Calculated properties

r²SCAN+rVV10 predicts that ZrTaSe4 (C2/m, no. 12) has a C11 of 43.8 GPa, a C12 of 17.9 GPa, a C13 of 25.2 GPa, a C22 of 137 GPa, a C23 of 19.6 GPa and a C33 of 106 GPa.

r2SCAN meta-GGA gives Ba6Rh2PdAg (R3, no. 146) a shear elastic modulus of 8.2 GPa, an E of 22.0 GPa, a Poisson's ratio (μ) of 0.35, a ρ_calc of 5.23 g/cm^3, a bulk modulus of 23.7 GPa and a universal anisotropy index (5G_V/G_R + K_V/K_R − 6) of 0.23.

r²SCAN+rVV10 predicts that the 121Sb Mössbauer spectrum of CsMgSbS3 (P21/m) has a δ_IS (Sb, rel. to InSb) of -6.96 mm/s, a signed quadrupole coupling constant (QCC) of Sb of 9.55 mm/s, a V_zz(Sb) of -21.8 ×10²¹ V/m² and a quadrupole asymmetry parameter for antimony of 0.05.

r2SCAN meta-GGA predicts that Ga2Al5 (C2/c, no. 15) has an average Bader charge of Ga of -0.66 e and an average Bader charge of Al of 0.27 e.